DFT results

We ran r²SCAN on tetragonal ordered ZnS0.25Se0.25Te0.5 in P-42m and found that its lowest Γ-point phonon frequency excluding acoustic modes (imaginary reported as negative) is 63.51 cm-1.

When BaSrRu2O6 in Amm2 (-0.75% biaxial strain in the (100) plane) is calculated with PBE, the theoretical band gap is 0.0 eV.

We ran PBE on cubic ordered In0.25Al0.75As in P-43m (+2.25% axial strain along [001] at fixed cross-section) (remark: without LO-TO splitting) and found that its highest optical phonon frequency at Γ is 346 cm-1.

We ran PBEsol on monoclinic ordered Cd0.6Zn0.4S0.6Se0.4 in Cm and found that its mean atomic volume is 24 Å3/atom.

When trigonal In3Al2BN6 in P31m is calculated with PBE, the lattice parameter along the a axis is 5.624 Å, the c is 5.389 Å, the theoretical density is 5.548 g/cm3, the average nearest-neighbor distance ⟨dNN⟩ is 1.830 Å, the min. Al–1NN distance is 1.849 Å and the maximum first-shell bond length around aluminum is 2.056 Å.

We ran MACE-MPA-0 (machine-learned potential) on Mn2SeSO8 in Amm2 and found that its mean atomic volume is 14 Å3/atom.

When monoclinic Ga3PAs2 in Cm ([001] axis strained uniaxially by +1.2%) is calculated with PBE, the mean atomic volume is 23 Å3/atom.

We ran PBE+U on hexagonal ordered Hg0.5Zn0.5S in P6_3mc and found that its theoretical band gap is 0.5 eV.

We ran r²SCAN on Cd2SnSiO6 in R3 (remark: doubtful) and found that its reciprocal of the direction-averaged inverse hole effective mass is 2.458 m_0.

We ran PBEsol on trigonal V6PN2 in P-31m (remark: without LO-TO splitting) and found that its highest optical phonon frequency at Γ is 654 cm-1.

We ran HSE06@PBE on rhombohedral ordered Mg0.5Hg0.5S in R3m ([11-20] axis strained uniaxially by -0.8%) and found that its theoretical band gap is 1.8 eV.

We ran HSE06@PBE on HfZrO4 in P-4m2 (-0.5% biaxial strain in the (001) plane) and found that its theoretical min. direct gap is 6.388 eV.